First-principles data

1. TiTaNiCu2 (space group P4/nmm), -2.4% biaxial strain in the (110) plane: PET-OMat-S (machine-learned potential) E_strain 16.80 meV/atom, mean in-plane stress (negative in compression) -8.398 GPa
2. L12 NbRu3, +2.4% [110] uniaxial strain, lateral dimensions fixed: PBEsol (remark: doubtful) E_strain 11.08 meV/atom
3. Ba3NiO4 (space group R-3c), +1% biaxial strain in the (0001) plane, other dimensions held: PET-OMat-S (machine-learned potential) E_strain 2.123 meV/atom, mean in-plane stress (negative in compression) 1.721 GPa
4. rock-salt calcia, [110] axis strained uniaxially by -1.2%: PBEsol E_strain 1.220 meV/atom, longitudinal stress in uniaxial tension (+) or compression (−) -2.373 GPa
5. Ir2Rh4Al3Ga3 (space group Pmmm), +1.6% uniaxial strain along [100]: HSE06 E_strain 2.999 meV/atom, longitudinal stress in uniaxial tension (+) or compression (−) 3.661 GPa
6. HfSnPt2Se8 (space group P2/m), +1.5% biaxial strain in the (001) plane: r²SCAN+rVV10 E_strain 4.434 meV/atom, mean in-plane stress (negative in compression) 2.005 GPa
7. C12H8O4S4 (space group C2221, no. 20), under biaxial strain of +2.4% in the (001) plane, other dimensions fixed: SevenNet-l3i5+D3(BJ) (machine-learned potential) E_strain 1.817 meV/atom, mean in-plane stress (negative in compression) 0.946 GPa
8. Lu3AlO6 (space group Cmc21), +3.6% biaxial strain in the (100) plane: PBEsol E_strain 30.68 meV/atom, mean in-plane stress (negative in compression) 10.93 GPa